## BaNa2GeSSe3 in Cm, No. 8, (001) biaxial strain, ε = +1%
HSE results
computed E_g: 2.79 eV

## Bi3NbO7 in C222_1, No. 20
GGA-PBEsol results
volume per atom: 14.7 Å³ per atom

## PbBiPO6 in P312
r²SCAN results
ΔH_f: -1.44 eV/atom

## GaLuO3 in R3m
GGA-PBEsol results
effective mass of electrons: 0.24 m₀

## MoAu5 in P2/m, -1.6% biaxial strain in the (001) plane
r²SCAN results
DOS within ~0.4 eV of E_F: 0.501 states/eV per atom
highest spin magnetic moment among all atomic sites: 2.321 μB

## Ca2MgAu2 in Immm, No. 71
GGA-PBEsol results
volume per atom: 23.8 Å³ per atom

## MnCo2Sn in Fm-3m, +1% uniaxial strain along [110]
GGA-PBEsol results
element-resolved orbital moment for the most magnetic element: 0.019 μB
energy difference ΔE with respect to the unstrained lattice: 0.859 meV per atom
uniaxial normal stress (compression negative): 2.270 GPa

## SrLaBiZrO6 in R3
vdW-DF2 results
strong optical absorption onset E_onset at 10 μm⁻¹: 3.736 eV
reflectance (589 nm): 16.42 %
optical constant n at 589 nm: 2.363
589 nm extinction coefficient: 0.000
optical constant n at 193 nm: 1.745
193 nm extinction coefficient: 1.396

## ZrS2O6 in P-3m1, No. 164
HSE06+BSE results
ground-state direct-exciton binding energy: 1.103 eV
excitation energy of the lowest-lying bright excitonic state: 4.214 eV
strong optical absorption onset E_onset at 10 μm⁻¹: 4.339 eV
reflectance (589 nm): 10.54 %
optical constant n at 589 nm: 1.961

## Te in P4_1, No. 76
HSEsol results
computed smallest direct gap: 1.026 eV
m_h* (harmonic average over directions): 0.339 m₀
experiment: Te (P3121): band gap 0.34 eV (crystalline Te), hole mass 0.19 m_e (density-of-states)

## CuGa2S4 in P-3m1, No. 164
rVV10 results
lowest zone-center optical phonon frequency (negative if imaginary): 33.97 cm-1

## Fe5PtCoNi3 in P4mm, No. 99, (001) biaxial strain, ε = -0.8%
GGA-PBEsol results
DOS within ~0.2 eV of E_F: 0.837 states/eV per atom
spin polarization near the Fermi level: -43.90 %
highest spin magnetic moment among all atomic sites: 2.657 μB
energy difference ΔE with respect to the unstrained lattice: 1.141 meV per atom
average of the two in-plane principal stresses (tension taken as positive): -2.174 GPa

## MgGaF5 in C2/c, No. 15
r²SCAN results
m_h* (harmonic average over directions): 3.474 m₀

## Fe3Co4Si in I4/mmm, No. 139
HSE results
single-crystal elastic constant C13: 139.2 GPa
single-crystal elastic constant C33: 315.5 GPa
single-crystal elastic constant C44: 154.4 GPa
highest spin magnetic moment among all atomic sites: 3.344 μB
Poisson's ratio (Voigt–Reuss–Hill average): 0.241
longitudinal sound velocity v_l (polycrystalline): 6.821 km/s

## BaCuSi2 in Cmcm, No. 63
GAM results
volume per atom: 20.7 Å³ per atom

## chalcopyrite CdGeAs2 in I-42d, at 1 GPa
r²SCAN results
volume per atom: 24.9 Å³ per atom